DFT results

| crystal | symmetry | system | functional | remark | result |
|---|---|---|---|---|---|
| beta-SiC | - | cadmium-for-silicon substitution, defect charge +1, spin moment 3 μ_B, phonon-electron scattering not included | r²SCAN + T-matrix and Boltzmann transport | this method missed its lab check on dopants that give free carriers; the defect's scattering is probably a little low; leaves out scattering by the defect's spin or reorientation; may not be converged in the phonon mesh | lattice thermal conductivity at 300 K for a defect concentration of 1 × 10¹⁷ cm⁻³ 500 W/(m K); 300 K lattice thermal conductivity at a defect density of 1E18 cm-3 474 W/(m K); κ_L at 300 K with 1 × 10¹⁹ defects/cm³ 384 W/(m K); phonon thermal conductivity at 300 K and a defect density of 1 × 10²⁰ cm⁻³ 195 W/(m K) |
| α-Al2O3 | - | silicon-for-oxygen substitution, q = +4, Si relaxed into a vacancy–Si_i-like complex, phonon–electron scattering omitted, n_def = 1 × 10^20 cm^-3 | PBEsol (partly with r²SCAN force constants) + T-matrix and Boltzmann transport | the same calculation in r2SCAN missed its lab check on dopants that give free carriers; the defect's scattering is probably a little low | κ_L (⊥ c, 300 K) 23.3 W/(m K); c-axis lattice thermal conductivity κ_L at 300 K 23.5 W/(m K) |
| rhombohedral ZnInGaO4 | R3m | vanadium-for-indium substitution, ordered host, defect charge +2, defect density 1E20/cm³, carrier scattering of phonons omitted, direction-averaged | r²SCAN + T-matrix and Boltzmann transport | this method missed its lab check on dopants that give free carriers; the defect's scattering is probably a little low; the change in the bonds probably reaches beyond the atoms calculated; the real, disordered material conducts heat much less well | lattice thermal conductivity at 300 K with a boundary scattering length of 20 nm 4.67 W/(m K); lattice thermal conductivity at 300 K with a boundary scattering length of 100 nm 7.62 W/(m K); lattice thermal conductivity at 300 K with a boundary scattering length of 1000 nm 12.7 W/(m K) |
| cubic diamond (C) | - | substitutional platinum, defect density 1e20 cm-3, -1 charge state, 3 unpaired spins, electron-phonon scattering not included | PBEsol (partly with r²SCAN force constants) + T-matrix and Boltzmann transport | the same calculation in r2SCAN missed its lab check on dopants that give free carriers; leaves out scattering by the defect's spin or reorientation; from a small supercell, whose images affect the defect strongly | lattice thermal conductivity at 300 K with a boundary scattering length of 20 nm 63.4 W/(m K); lattice thermal conductivity at 300 K with a boundary scattering length of 100 nm 171 W/(m K); lattice thermal conductivity at 300 K with a boundary scattering length of 1000 nm 317 W/(m K) |
| zinc-blende GaAs | F-43m | V on Ga's site, neutral, 2 unpaired electrons | PBEsol (partly with r²SCAN force constants) + T-matrix and Boltzmann transport | the same calculation in r2SCAN missed its lab check; leaves out scattering by the defect's spin or reorientation; from a small supercell, whose images affect the defect strongly | lattice thermal conductivity at 300 K for a defect concentration of 1 × 10¹⁷ cm⁻³ 35.9 W/(m K); 300 K lattice thermal conductivity at a defect density of 1E18 cm-3 35.8 W/(m K); κ_L at 300 K with 1 × 10¹⁹ defects/cm³ 34.5 W/(m K); phonon thermal conductivity at 300 K and a defect density of 1 × 10²⁰ cm⁻³ 27.3 W/(m K); κ_L at 300 K with 1 × 10²¹ defects/cm³ 14.3 W/(m K) |
| wurtzite AlN | P6_3mc | iron-for-aluminum substitution, isotropic average, defect density 1e20 cm-3, -1 charge state, 4 unpaired spins, electron-phonon scattering not included | HSE06 (partly with r²SCAN force constants) + T-matrix and Boltzmann transport | the same calculation in r2SCAN missed its lab check on dopants that give free carriers; the defect's scattering is probably a little low; leaves out scattering by the defect's spin or reorientation | lattice thermal conductivity κ_L at 300 K including only the force-constant perturbation of the defect 176 W/(m K) |
| α-Ga2O3 | R-3c | nitrogen-for-oxygen substitution, -1 charge state, 1 × 10²⁰ defects per cm³, excluding scattering by free carriers, isotropic average | HSE06 (partly with r²SCAN force constants) + T-matrix and Boltzmann transport | the same calculation in r2SCAN missed its lab check on dopants that give free carriers; the defect's scattering is probably a little low | lattice thermal conductivity κ_L at 300 K including only the force-constant perturbation of the defect 14.4 W/(m K) |
| hexagonal GaN | - | manganese-for-gallium substitution, charge state -1, 5 unpaired electrons, free-carrier scattering neglected, directionally averaged | PBEsol (partly with r²SCAN force constants) + T-matrix and Boltzmann transport | the same calculation in r2SCAN missed its lab check on dopants that give free carriers; the defect's scattering is probably a little low; leaves out scattering by the defect's spin or reorientation | lattice thermal conductivity at 300 K for a defect concentration of 1 × 10¹⁷ cm⁻³ 224 W/(m K); 300 K lattice thermal conductivity at a defect density of 1E18 cm-3 223 W/(m K); κ_L at 300 K with 1 × 10¹⁹ defects/cm³ 213 W/(m K); phonon thermal conductivity at 300 K and a defect density of 1 × 10²⁰ cm⁻³ 157 W/(m K); κ_L at 300 K with 1 × 10²¹ defects/cm³ 70.0 W/(m K) |